Computed values

We ran BEEF-vdW on Fe2 Se3 (space group Cc, No. 9) and found that its ΔE$_{f}$ is -0.17 eV/atom.
When Cl3 Ti1 (space group P$\bar{1}$, No. 2) is calculated with r2SCAN+U, the ΔE$_{f}$ is -1.89 eV/atom. In the lab, Cl3 Ti1 (phase not stated) shows a formation enthalpy of -718 kJ/mol (298 K).
When Cs2 Hg3 Te4 (space group P4$_{2}$/mbc, No. 135) is calculated with r2SCAN+rVV10, the ΔE$_{f}$ is -0.60 eV/atom.
When Ag1 In1 S6 Zr2 (space group P$\bar{3}$1m, No. 162) is calculated with HSE, the ΔE$_{f}$ is -1.19 eV/atom.
We ran PBE0 on tetragonal SrHfO$_{3}$ and found that its ΔE$_{f}$ is -3.47 eV/atom. In experiments on SrHfO3 (monoclinic), the formation enthalpy is -1827 kJ/mol.
We ran r²SCAN on Co2 Li3 O11 P3 (space group P1, No. 1) and found that its ΔE$_{f}$ is -2.19 eV/atom.
When Bi4 Cl1 O8 Ta1 (space group P4/mmm, No. 123) is calculated with r²SCAN, the ΔE$_{f}$ is -1.76 eV/atom.
When Na2 Pd2 Pt1 S4 (space group Immm, No. 71) is calculated with r2SCAN+rVV10, the ΔE$_{f}$ is -0.77 eV/atom.
When Hf5CuGe3 (space group P63/mcm) is calculated with r²SCAN, the ΔE$_{f}$ is -0.60 eV/atom.
When Cr1 Cs1 Cu1 F6 (space group P4$_{1}$, No. 76) is calculated with r²SCAN, the ΔE$_{f}$ is -2.73 eV/atom.
When Mg8 Pb4 Pd1 (space group Pm$\bar{3}$m, No. 221) is calculated with r²SCAN, the ΔE$_{f}$ is -0.20 eV/atom.
When Mg1 Na2 O8 P2 Sr1 (space group P2$_{1}$/c, No. 14) is calculated with r²SCAN, the ΔE$_{f}$ is -2.81 eV/atom.
When Au1 Ga1 Li2 (space group F$\bar{4}$3m, No. 216) is calculated with GGA-PBE, the ΔE$_{f}$ is -0.52 eV/atom.
We ran GGA-PBE on Si4 Ta3 Y2 (space group P2$_{1}$/c, No. 14) and found that its ΔE$_{f}$ is -0.77 eV/atom.
We ran r2SCAN+rVV10 on Si9Sb (space group R3m) and found that its ΔE$_{f}$ is 0.03 eV/atom.
We ran GGA-PBE on Al1 B1 Ca1 O4 (space group I$\bar{4}$, No. 82) and found that its ΔE$_{f}$ is -2.85 eV/atom.
When Ag2 Al3 Lu3 Rh1 (space group P$\bar{6}$2m, No. 189) is calculated with r²SCAN, the ΔE$_{f}$ is -0.59 eV/atom.
We ran r2SCAN+U+rVV10 on Ba1 Cd1 Co2 O5 (space group P4/mmm, No. 123) and found that its ΔE$_{f}$ is -1.54 eV/atom.
We ran r²SCAN on O6 Ra2 Sc1 U1 (space group Fm$\bar{3}$m, No. 225) and found that its ΔE$_{f}$ is -3.52 eV/atom.
When K2 O12 S1 Ti6 (space group C2/m, No. 12) is calculated with r2SCAN+rVV10, the ΔE$_{f}$ is -3.09 eV/atom.
When Co2 Cs3 Fe2 O8 (space group P1, No. 1) is calculated with r2SCAN+U, the ΔE$_{f}$ is -1.51 eV/atom.
When Ag1 K1 O1 (space group I4/mmm, No. 139) is calculated with r²SCAN, the ΔE$_{f}$ is -0.89 eV/atom.
When Ba2EuMg3Cu3 (space group Amm2) is calculated with GGA-PBE, the ΔE$_{f}$ is -0.08 eV/atom.
When Cl9 Fe2 Ga5 (space group I4mm, No. 107) is calculated with r2SCAN+rVV10, the ΔE$_{f}$ is -0.89 eV/atom.
We ran r2SCAN+rVV10 on Cd1 O4 Sr3 (space group R$\bar{3}$m, No. 166) and found that its ΔE$_{f}$ is -2.60 eV/atom.
When NbOF3 (space group Cmcm) is calculated with r2SCAN+rVV10, the ΔE$_{f}$ is -3.29 eV/atom.
When Nb5 P4 Pd4 (space group I4/m, No. 87) is calculated with GGA-PBE, the ΔE$_{f}$ is -0.78 eV/atom.
When AcCuSn (space group P42mc) is calculated with r²SCAN, the ΔE$_{f}$ is -0.60 eV/atom.
When As1 O6 Rb2 V1 (space group C2, No. 5) is calculated with r²SCAN, the ΔE$_{f}$ is -2.10 eV/atom.
When Rb3V2Br9 (space group P63/mmc) is calculated with r2SCAN+U+rVV10, the ΔE$_{f}$ is -1.50 eV/atom.
When CsRbCl (space group P4/nmm) is calculated with r2SCAN+rVV10, the ΔE$_{f}$ is -1.50 eV/atom.
We ran GGA-PBE on Sc2SnB2 (space group P-6m2) (no spin) and found that its ΔE$_{f}$ is -0.72 eV/atom.